First-principles data

r2SCAN gives Hf₃Au₂ (I4/mmm, tetragonal) a minimum Hf–Au interatomic distance of 2.83 Å and a nearest-neighbour Hf–Hf distance of 3.12 Å.
r2SCAN predicts that Zr₄GeP (P4/mcc, tetragonal) has a nearest-neighbour Ge–Ge distance of 2.70 Å, a nearest-neighbour P–P distance of 2.70 Å and a minimum Zr–P interatomic distance of 2.77 Å.
r2SCAN predicts that MnAuZn2 (Fm-3m) has a minimum Au–Zn interatomic distance of 2.68 Å and a minimum Mn–Zn interatomic distance of 2.68 Å.
r2SCAN predicts that ScCuGa (P6̄2m, hexagonal) has a minimum Cu–Ga interatomic distance of 2.52 Å and a minimum Sc–Cu interatomic distance of 2.74 Å.
r²SCAN+U+rVV10 gives Tl₂AgMnBr₅ (Cmc2₁, orthorhombic) a minimum Ag–Br interatomic distance of 2.58 Å, a minimum Mn–Br interatomic distance of 2.70 Å and a minimum Tl–Br interatomic distance of 3.19 Å.
r2SCAN gives V₆MnFe₅ (Immm, orthorhombic) a minimum V–Fe interatomic distance of 2.55 Å and a minimum V–Mn interatomic distance of 2.56 Å.
r2SCAN gives WCo₃ (P6̄m2, hexagonal) a nearest-neighbour Co–Co distance of 2.44 Å and a nearest-neighbour W–W distance of 2.62 Å.
r2SCAN predicts that KVO₂(SeO₄)·3H₂O (P2₁, monoclinic) has a minimum H–O interatomic distance of 0.97 Å, a minimum V–O interatomic distance of 1.61 Å, a minimum Se–O interatomic distance of 1.62 Å and a minimum K–O interatomic distance of 2.74 Å.